SiF4 adsorbed on H-terminated Si(111), with one H on each top Si atom (associative (non-dissociative) adsorption at 0.87 nm⁻²) was studied in r2SCAN+rVV10, where its closest nonbonded contact between adsorbate Si and surface H equals 2.95 Å and its largest adsorption-induced change in Si-F bond length equals 0.002 Å. Within r2SCAN+rVV10, SiH4 adsorbed on H-terminated Ge(110), with one H on each top Ge atom (associative (non-dissociative) adsorption at 0.74 nm⁻²) is found to have a closest nonbonded contact between adsorbate Si and surface H of 3.01 Å and a largest adsorption-induced change in Si-H bond length of 0.002 Å.